Simulation summary

LDA predicts that zinc blende cadmium oxide (+2% (110) biaxial strain) has a frequency of the lowest Γ-point optical mode (negative values denote imaginary frequencies) of 329.4 1/cm.
MACE-MPA-0 (machine-learned potential) gives orthorhombic CoPdSi<sub>2</sub> (Pmn2<sub>1</sub>) a mean atomic volume of 13.2 Å³ per atom.
PBE predicts that Fe2RuPd2Ni3 (Pmm2) has a spin polarization near E<sub>F</sub> of -11.45 % and a largest single-site spin moment (m<sub>max</sub>) of 3.050 Bohr magnetons.
PBE predicts that trigonal PdCuAgCo (P3m1) (+0.8% (0001) biaxial strain) has a magnetization M of 0.50 μB per atom.